Calculated properties

Fe2As2TeSe in P-1; PET-OMat-S (machine-learned potential); arithmetic mean of the Voigt and Reuss shear moduli 82.95 GPa; Hill-averaged Young's modulus 204.9 GPa; maximum zone-centre phonon frequency ω_max of the modelled cell 343.9 cm⁻¹; alloy formation enthalpy from the P21/c parent compounds FeAsTe and FeAsSe 15.43 meV atom⁻¹; νH 0.235; longitudinal wave speed cL in a polycrystal 5.627 km s⁻¹
FeCuPt3Pd4 in Fmm2; EAM (force field); arithmetic mean of the Voigt and Reuss shear moduli 65.11 GPa; Hill-averaged Young's modulus 178.7 GPa; maximum zone-centre phonon frequency ω_max of the modelled cell 213.1 cm⁻¹; alloy formation enthalpy from the I4/mmm parent compounds FePt4Pd4 and FeCu4Pd4 -20.24 meV atom⁻¹; νH 0.372; longitudinal wave speed cL in a polycrystal 4.625 km s⁻¹
MgSc3O in Pm-3m; SevenNet-l3i5 (machine-learned potential); arithmetic mean of the Voigt and Reuss shear moduli 37.27 GPa; Hill-averaged Young's modulus 99.55 GPa; elastic constant C11 139.3 GPa; elastic constant C12 81.85 GPa; elastic constant C44 44.38 GPa; νH 0.336
Cs2NbBr2I4 in C2/m; PET-OMat-S (machine-learned potential); arithmetic mean of the Voigt and Reuss shear moduli 2.81 GPa; Hill-averaged Young's modulus 7.34 GPa; νH 0.305; longitudinal wave speed cL in a polycrystal 1.541 km s⁻¹; transverse sound velocity vt of the polycrystalline aggregate 0.817 km s⁻¹; Debye temperature ΘD from the average sound velocity 76.45 K
ordered Hf1.5Zr0.5Ni3 in Cm; PET-OMat-S (machine-learned potential); arithmetic mean of the Voigt and Reuss shear moduli 43.35 GPa; Hill-averaged Young's modulus 119.1 GPa; maximum zone-centre phonon frequency ω_max of the modelled cell 352.6 cm⁻¹; alloy formation enthalpy from the Cmce parent compounds Zr2Ni3 and Hf2Ni3 1.164 meV atom⁻¹; νH 0.373; longitudinal wave speed cL in a polycrystal 4.466 km s⁻¹
Au3Pd5Rh in Imm2; MACE-MPA-0 (machine-learned potential); arithmetic mean of the Voigt and Reuss shear moduli 47.70 GPa; Hill-averaged Young's modulus 129.5 GPa; maximum zone-centre phonon frequency ω_max of the modelled cell 163.3 cm⁻¹; alloy formation enthalpy from the I4/mmm parent compounds RhPd8 and RhAu8 -33.02 meV atom⁻¹; νH 0.358; longitudinal wave speed cL in a polycrystal 3.925 km s⁻¹
MgBe2Zn2S5 in R3m; SevenNet-l3i5 (machine-learned potential); arithmetic mean of the Voigt and Reuss shear moduli 30.30 GPa; Hill-averaged Young's modulus 80.31 GPa; elastic constant C11 121.5 GPa; elastic constant C12 54.07 GPa; elastic constant C13 46.38 GPa; elastic constant C33 154.5 GPa
Al3Pd2RhHf3 in P-62m; PET-OMAD-S (machine-learned potential); arithmetic mean of the Voigt and Reuss shear moduli 49.65 GPa; Hill-averaged Young's modulus 133.5 GPa; elastic constant C11 213.8 GPa; elastic constant C12 98.68 GPa; elastic constant C13 130.5 GPa; elastic constant C33 151.8 GPa